{"formula": "GaPtZr", "sg": "P-62m, hexagonal", "xc": "DFT (r2SCAN)", "unit cell dimension a [Å]": 7.128, "unit-cell parameter c [Å]": 3.601}
{"formula": "GaN in the flat-layer P6_3/mmc-type hexagonal structure (planarity imposed), 50% of cation sites occupied by Sc", "case": "lattice-matched in plane to wurtzite (0001), biaxially strained by -2%, one SQS supercell (Ga24Sc24N48)", "xc": "r²SCAN+rVV10", "remark": "not checked against measurements", "a-axis length [Å]": 3.315, "c lattice parameter [Å]": 4.822}
{"formula": "HfMoSi", "sg": "Pnma", "case": "axes b < a < c", "xc": "DFT (r2SCAN)", "unit cell dimension a [Å]": 6.927, "lattice parameter b [Å]": 3.486, "unit-cell parameter c [Å]": 8.173}
{"formula": "bulk tetragonal MoSi2", "case": "unstrained", "xc": "r²SCAN+rVV10", "remark": "not checked against measurements", "lattice constant a [Å]": 3.198, "lattice constant c [Å]": 7.811}